Calculated properties

## tetragonal lead titanium oxide, Co<sub>i</sub> center, using elemental reference phases for the atomic chemical potentials
HSE06 results
remark: a lower state may be missing; a hybrid suits this metal reservoir poorly; not checked against measurements
formation energy with Fermi level in mid gap: 0.42 eV
formation energy with Fermi level at valence band top (charge 0): 2.34 eV